DFT results

## a-InGaZnO₄, O atom (neighbours Zn at 1.94 Å (which has 5 O), Zn at 1.95 Å (4 O), In at 2.08 Å (4 O); 3.11 Å from the defect) at an O vacancy holding one H (charge 0; as H on metal; the missing O was bonded to 1 In, 1 Ga and 1 Zn; nearest metals Ga at 1.8 Å, In at 2.0 Å, Zn at 2.5 Å, Zn at 2.8 Å and Ga at 3.6 Å)
HSE06 on r2SCAN geometries results
remark: not checked against measurements; a learned potential made the glass; it may ionize in a larger cell; this form is never the stable one in HSE06
isotropic ¹⁷O hyperfine constant a_iso: -68.0 MHz
principal value of A(¹⁷O) with the smallest magnitude: -49.0 MHz
principal value of A(¹⁷O) with the second-largest magnitude: -50.0 MHz
largest-magnitude principal value of the ¹⁷O hyperfine tensor: -104 MHz

## non-crystalline In–Ga–Zn oxide with [In]:[Ga]:[Zn] = 3:1:2, O atom (neighbours Ga at 1.86 Å (which has 4 O), Zn at 2.06 Å (4 O), In at 2.12 Å (3 O), In at 2.38 Å (6 O); 4.01 Å from the defect) at an O vacancy holding one H (charge 0; as H on metal; the missing O was bonded to 3 In; nearest metals In at 2.0 Å, In at 2.2 Å, In at 2.4 Å, Zn at 3.4 Å and Zn at 3.5 Å)
HSE06 on r2SCAN geometries results
remark: not checked against measurements; a learned potential made the glass; it may ionize in a larger cell; this form is never the stable one in HSE06
isotropic ¹⁷O hyperfine constant a_iso: -116 MHz
principal value of A(¹⁷O) with the smallest magnitude: -105 MHz
principal value of A(¹⁷O) with the second-largest magnitude: -105 MHz
largest-magnitude principal value of the ¹⁷O hyperfine tensor: -138 MHz

## non-crystalline In–Ga–Zn oxide with [In]:[Ga]:[Zn] = 1:3:2, O atom (neighbours Ga at 1.90 Å (which has 3 O), Ga at 1.91 Å (4 O), Ga at 1.97 Å (4 O); 2.18 Å from the defect) at an O vacancy (charge +1; the missing O was bonded to 3 Ga; nearest metals Ga at 1.9 Å, Ga at 1.9 Å, Ga at 2.1 Å, Ga at 3.5 Å and Ga at 3.6 Å)
LAK on r2SCAN geometries results
remark: not checked against measurements; a learned potential made the glass; this form is never the stable one in HSE06
isotropic ¹⁷O hyperfine constant a_iso: -89.0 MHz
principal value of A(¹⁷O) with the smallest magnitude: -80.0 MHz
principal value of A(¹⁷O) with the second-largest magnitude: -80.0 MHz
largest-magnitude principal value of the ¹⁷O hyperfine tensor: -107 MHz

## amorphous Ga-Zn oxide (Ga:Zn = 5:1), O atom (neighbours Ga at 1.89 Å (which has 4 O), Ga at 1.89 Å (3 O), Ga at 1.90 Å (4 O); 3.35 Å from the defect) at an O vacancy holding one H (charge 0; as H on metal; the missing O was bonded to 3 Ga; nearest metals Ga at 1.7 Å, Ga at 1.9 Å, Ga at 2.1 Å, Ga at 3.4 Å and Ga at 3.5 Å)
HSE06 on r2SCAN geometries results
remark: not checked against measurements; a learned potential made the glass; it may ionize in a larger cell; this form is never the stable one in HSE06
isotropic ¹⁷O hyperfine constant a_iso: -59.7 MHz
principal value of A(¹⁷O) with the smallest magnitude: -54.4 MHz
principal value of A(¹⁷O) with the second-largest magnitude: -54.7 MHz
largest-magnitude principal value of the ¹⁷O hyperfine tensor: -69.9 MHz

## non-crystalline In–Ga–Zn oxide with [In]:[Ga]:[Zn] = 2:1:1, O atom (neighbours Ga at 1.84 Å (which has 3 O), Ga at 1.89 Å (4 O), In at 2.18 Å (6 O); 3.28 Å from the defect) at an O vacancy (charge +1; the missing O was bonded to 1 Ga and 2 Zn; nearest metals Ga at 1.8 Å, Zn at 2.0 Å, Zn at 2.8 Å, Zn at 3.0 Å and Zn at 3.3 Å)
r²SCAN results
remark: not checked against measurements; a learned potential made the glass; this form is never the stable one in HSE06
isotropic ¹⁷O hyperfine constant a_iso: -43.0 MHz
principal value of A(¹⁷O) with the smallest magnitude: -31.5 MHz
principal value of A(¹⁷O) with the second-largest magnitude: -32.1 MHz
largest-magnitude principal value of the ¹⁷O hyperfine tensor: -65.6 MHz

## amorphous In-Zn-O with In:Zn = 1:5, O atom (neighbours In at 2.11 Å (which has 4 O), Zn at 2.12 Å (5 O), In at 2.16 Å (6 O), Zn at 2.19 Å (4 O); 2.54 Å from the defect) at an O vacancy (charge +1; the missing O was bonded to 3 In; nearest metals In at 1.9 Å, In at 2.2 Å, In at 2.9 Å, Zn at 3.1 Å and Zn at 3.2 Å)
HSE06 on r2SCAN geometries results
remark: not checked against measurements; a learned potential made the glass; it may ionize in a larger cell; this form is never the stable one in HSE06
isotropic ¹⁷O hyperfine constant a_iso: -54.3 MHz
principal value of A(¹⁷O) with the smallest magnitude: -42.5 MHz
principal value of A(¹⁷O) with the second-largest magnitude: -42.9 MHz
largest-magnitude principal value of the ¹⁷O hyperfine tensor: -77.4 MHz

## amorphous In-Zn oxide (In:Zn = 2:1), O atom (neighbours In at 2.12 Å (which has 6 O), In at 2.14 Å (3 O), Zn at 2.15 Å (4 O), In at 2.20 Å (5 O); 2.47 Å from the defect) at an O vacancy holding one H (charge 0; as H on metal; the missing O was bonded to 3 In; nearest metals In at 2.0 Å, In at 2.0 Å, In at 2.7 Å, In at 3.4 Å and In at 3.5 Å)
LAK on r2SCAN geometries results
remark: not checked against measurements; a learned potential made the glass; it may ionize in a larger cell; this form is never the stable one in HSE06
isotropic ¹⁷O hyperfine constant a_iso: -31.0 MHz
principal value of A(¹⁷O) with the smallest magnitude: -23.5 MHz
principal value of A(¹⁷O) with the second-largest magnitude: -23.7 MHz
largest-magnitude principal value of the ¹⁷O hyperfine tensor: -45.9 MHz

## amorphous Ga2O3, O atom (neighbours Ga at 1.87 Å (which has 3 O), Ga at 1.88 Å (4 O), Ga at 1.89 Å (4 O); 3.4 Å from the defect) at an O vacancy holding one H (charge 0; as H on metal; the missing O was bonded to 3 Ga; nearest metals Ga at 1.7 Å, Ga at 1.9 Å, Ga at 2.5 Å, Ga at 3.3 Å and Ga at 3.3 Å)
HSE06 on r2SCAN geometries results
remark: not checked against measurements; a learned potential made the glass; this form is never the stable one in HSE06
isotropic ¹⁷O hyperfine constant a_iso: -86.0 MHz
principal value of A(¹⁷O) with the smallest magnitude: -75.0 MHz
principal value of A(¹⁷O) with the second-largest magnitude: -76.0 MHz
largest-magnitude principal value of the ¹⁷O hyperfine tensor: -108 MHz